formula; symmetry; theory; remark; electron effective mass [mₑ]
LuY2N3; Imm2; r²SCAN; -; 0.33
SnSi2Ge3; Cm, #8; r²SCAN; -; 0.19
Ba2Sr2Li3AgAs4; Imm2, #44; MS1; doubtful; 0.37
Al2PBi; I-42d, #122; AM05; doubtful; 0.32
ordered Ga2Te1.5Se1.5; P1, #1; LDA; -; 0.17
ScNbO4; I41/a; r2SCAN+D3(BJ)-ATM; -; 1.84
CsRbInBr5; Pmmm, #47; PBEsol; -; 0.45
BeHg3Te3S; R3m, #160; optB88-vdW; doubtful: the gap is so narrow that the bands may be inverted; 0.04
Na4H3F; I4/mmm; r²SCAN; -; 0.55
PdO2; R-3m; r2SCAN+rVV10; -; 0.79
Cs2AgTlCl2F4; I4/mmm, #139; LDA; -; 0.55
Ba2LaAsO6; Fm-3m, #225; MS2; -; 0.56
KHClI; Pm, #6; LDA; -; 0.35
ZrRuBr6; P31m, #157; r2SCAN+rVV10; -; 1.73
AlVO4; C2/m, #12; r²SCAN; doubtful; 3.07
B6As3PSb2; P1, #1; r²SCAN; -; 0.29
HgZn3Te2S2; Cm; rMS-RPBEl; -; 0.09
RbHgBiBr5Cl; P1; LAK; -; 0.79
SrCu2Te2; I4/mmm; MVS; -; 0.27
ordered In0.25Al0.75As0.5Sb0.5; R3m, #160; TASK; -; 0.12
Ga4AlAs2N3; P1, #1; r²SCAN; -; 0.12
BaTiP2O8; P-3m1, #164; r²SCAN; doubtful; 1.29
Rb4SSe; R-3m; HLE17; -; 0.41
Ca2MgO3; P-3m1, #164; r²SCAN; -; 0.69
Cs2RbK3TeS2Se3; P1; r²SCAN; -; 0.43
Bi4As2Se3; P-3m1, #164; LDA; -; 0.09
PtSn3S8; R-3m, #166; PBEsol; -; 0.48
Mg2V2O7; C2/m, #12; r²SCAN; doubtful; 2.30
ordered Ba2Si0.5Ge0.5Te2Se2; Pm, #6; r2SCAN+rVV10; -; 0.43
Rb2Pb2S3; C2/m, #12; BEEF-vdW; -; 0.79
BiAlSb2S6; R3m; r2SCAN+D3(BJ); doubtful; 0.35
LiMgP; R-3m; r²SCAN; -; 0.32